Calculated properties

[LAK on r²SCAN geometries] amorphous InGaZnO4 of low density (4.75 g/cm³), O atom (bonded to 1 In and 2 Zn; 3.06 Å from the defect) at an O vacancy holding two H (charge 0; as two H on metals; the missing O was bonded to 2 In and 1 Zn; nearest metals In at 2.1 Å, In at 2.5 Å, Zn at 2.5 Å, Zn at 2.6 Å and Zn at 3.7 Å) (remark: such values missed their lab check; a learned potential made the glass): ¹⁷O NMR quadrupolar coupling parameter C_Q = 4.84 MHz